At the hybrid DFT (HSE06) level, the (100) surface plane of dihafnium silicide (space group #140) (film 13.0 angstroms in thickness) shows a vacuum work function of 2.75 eV.
At the DFT (LDA) level, a substitutional antimony impurity at the magnesium site (11-fold site) in beta′-Mg9Si5 (1 in every 18 substituted) shows a near-Fermi-level density of states (DOS, window half-width ≈ 0.4 eV) of 0.188 states/eV per atom.
According to mBEEF, YSc2Cu (space group #63) has a near-Fermi-level density of states (DOS, window half-width ≈ 0.2 eV) of 0.933 states/eV per atom.
According to hybrid DFT (HSE06), the (10-10) surface plane of La3CrAl3Ge2 (space group #189) (film 18.6 angstroms in thickness) has a computed energy band gap of 0.00 eV.
According to OFR2, a neutral palladium vacancy (site 3 of 3) in Pd5Au2Ag (space group #55) (periodic cell with 32 atoms) has a near-Fermi-level density of states (DOS, window half-width ≈ 0.4 eV) of 1.126 states/eV per atom.
According to SevenNet-0 (machine-learned potential), a substitutional carbon impurity at the nitrogen site (site 1 of 2) in Y5ZrN6 (space group #12) (1 in every 18 substituted) has a substitution energy of 2.46 eV.
According to r2SCAN+rVV10, the (11-20) surface plane of MoRu4Co (space group #187) (film 8.1 angstroms in thickness) has a near-Fermi-level density of states (DOS, window half-width ≈ 0.2 eV) of 1.025 states/eV per atom, a spin polarisation near the Fermi level of 1.48 % and a maximum site-projected spin moment of 2.114 Bohr magnetons.
According to optB88-vdW, the (001) surface plane of Y6CoBr10 (space group #2) (film 8.4 angstroms in thickness) has an E_vac − E_CBM of 3.86 eV.